First-principles data

GaNbZrC (space group No. 187) (ordered P-6m2 structure with 0% unlike-atom pairs) was studied in PET-OMat-S (machine-learned potential), where its configurational energy relative to the ordered P-6m2 structure containing 33% unlike pairs equals 9.074 meV atom⁻¹.
Within r²SCANh, ordered GaTe0.5Se0.5 (space group No. 187) (ordered P-6m2 structure with 0% unlike-atom pairs) (remark: doubtful: it includes the strain energy of another functional's geometry) is found to have a configurational energy relative to the ordered P-6m2 structure containing 33% unlike pairs of 0.473 meV atom⁻¹.